Crystal, Symmetry, System, Functional, Remark, Result, experimental value
ordered W0.375Mo0.625N, #6, "V_Mo⁰ center (site 4 of 5), 32-atom cell, from the pure elements", DFT (r2SCAN), -, defect formation energy 0.56 eV, -
Ti3Mo5N8, #25, "H_N center (site 4 of 4), 12.5% H", r²SCAN+rVV10, -, density of states within about 0.4 eV of the Fermi level 0.373 states/eV per atom, -
Ru2IrAg (110), #47, 4.5 Å film, DFT (PBE), -, density of states within about 0.2 eV of the Fermi level 1.306 states/eV per atom, -
ordered GaSe0.5S0.5, #156, "2D sheet, 1 layer", DFT (r2SCAN), doubtful: it includes the strain energy of another functional's geometry, energy of formation -0.71 eV/atom, -
CsK3Ag4O4, Imm2, -, DFT (LDA), -, calculated band gap 1.48 eV, -
ordered Ta0.5Nb0.5N, #7, -, BLYP, doubtful: it includes the strain energy of another functional's geometry, energy of mixing from NbN and TaN in the I41md structure -3.473 meV/atom, -
ordered SnSe0.5S1.5, -, "S_Sn⁰ center (next to 4 S and 2 Se) in a sheet, 36-atom cell", HSE06@PBE, -, ionization energy 7.02 eV, -
ordered Sn1.5Ge0.5SiN4, #6, "V_Si⁰ center (site 1 of 2), 28-atom cell, from the pure elements", DFT (LDA), doubtful: it includes the strain energy of another functional's geometry, defect formation energy 10.81 eV, -
Ti3Ta2Si3, #40, "As_Si center (site 3 of 3), 1 in 12", DFT (PBEsol), -, substitution energy 0.07 eV, -
LaPd2As2, I4/mmm, "(100) surface, 4.3 Å film", WC, -, work function 4.59 eV, -
Si5C3Ge2, #8, -, DFT (PBE), -, calculated band gap 0.00 eV, -
Cs2CuF6, Fm-3m, "Rb substituting for Cs, 12.5% Rb", DFT (PBEsol), "doubtful: the average over energy may be far from the value at the Fermi level itself, and can even change the other way", density of states within about 0.4 eV of the Fermi level 0.341 states/eV per atom; spin polarisation near the Fermi level 81.08 %, -
Lu8Te, P-62m, "W substituting for Lu (13-fold site), 1 in 24", PET-OMAD-S (machine-learned potential), -, substitution energy 2.17 eV, -
ordered Mg0.5Cd0.5F2, #65, -, HSE06@PBE, -, calculated smallest direct gap 6.521 eV, -
In2GaAlS6, Cm, -, GW (G0W0 from PBE), -, calculated band gap 1.91 eV, -
jacobsite (Fe2MnO4), -, -, PW91, not the ground state, density of states within about 0.4 eV of the Fermi level 1.065 states/eV per atom; spin polarisation near the Fermi level -4.25 %; largest spin moment on one atom 3.736 μB, "ordered moment 4.6 μB (spinel, for Mn, 4.2 K, tetrahedral A site, neutron diffraction)"
NaAgTiWO6, #146, -, LDA (VWN), -, mean electron mass 1.20 m_e, -
tetragonal Ba122 (101), #139, 7.5 Å film, MACE-MPA-0 (machine-learned potential), -, surface energy 0.87 J/m2, -
YSc2AlN4, #47, -, PBE+D2, -, energy of formation -1.67 eV/atom, -
ordered Si0.5Ge0.25Sn0.25, #156, "Sn_Ge⁰ center, 36-atom cell", DFT (PBEsol), -, density of states within about 0.4 eV of the Fermi level 0.080 states/eV per atom, -
ordered In0.4Ga0.2Al0.4As (010), #8, 8.3 Å film, DFT (LDA), -, calculated smallest direct gap 1.242 eV, -
K2MgCl4 (100), #139, 4.9 Å film, PBE+D3(BJ), -, ionization energy 6.57 eV, -
Cd2AsCl (11-20), #156, 8.8 Å film, DFT (PBEsol), -, calculated smallest direct gap 0.686 eV, -
ordered InP0.4As0.6, #5, -, PET-MAD-S 1.6 (machine-learned potential), -, volume 27.3 Å³/atom, -